First-principles data

Within r²SCANh, Ni7SnGe12O32 in Cm is found to have a band gap calculated with the r2SCANh hybrid functional of 1.59 eV.